Compound, Space group, Theory, Result
Heusler Pd2HfAl, -, r2SCAN, mass density 10.65 g cm⁻³; energy relative to the most stable decomposition products -15 meV/atom; density of states at the Fermi energy 0.54 per eV per atom
YMgHgIn, F-43m, PBEsol, mass density 7.75 g cm⁻³; density of states at the Fermi energy 0.30 per eV per atom
In(NH3)2F3, C2/m, r2SCAN+rVV10, mass density 3.10 g cm⁻³; energy relative to the most stable decomposition products -8 meV/atom; cohesive energy (E_coh) 3.68 eV/atom
CsGaF3, P-3m1, r2SCAN, mass density 3.66 g cm⁻³; cohesive energy (E_coh) 4.01 eV/atom